crystal  system  method  remark  result
amorphous InGaZnO4 network  reaction Ga-O + H2 → Ga-H + H-O of one molecule with one Ga-O bond, at one 1.86 Å bond picked as typical, with the attacked Ga bonded to 4 O, and the leaving O to 2 Ga, 1 Zn and 1 In at angles of 83°, 98° and 116° to the bond, in the product  r2SCAN+rVV10  a learned potential made the glass; other bonds change too; reducing the cations instead may be far more favourable; the attacked bond doesn't fully break  d(Ga–O) between the attacked and leaving atoms 1.96 Å; distance between the attacked Ga and the attacking H of the molecule 1.54 Å; internuclear distance r between the attacking and transferred H atoms of the molecule 3.31 Å; distance between the leaving-group oxygen and the transferring hydrogen 1.02 Å
amorphous Ga2O3 network  reaction Ga-O + H2O → Ga-OH + H-O of one molecule with one Ga-O bond, product, from one representative scissile bond (1.84 Å) with the attacked Ga centre bound to 5 O and the leaving-group O bound to 3 Ga at 99° and 129° to the scissile bond  r2SCAN+rVV10  a learned potential made the glass; other bonds change too; the attacked bond doesn't fully break  d(Ga–O) between the attacked and leaving atoms 2.02 Å; d(Ga–O) between the attacked atom and the O from the molecule 1.93 Å; interatomic distance between the reacting molecule's O and the migrating H 3.19 Å; distance between the leaving-group oxygen and the transferring hydrogen 0.98 Å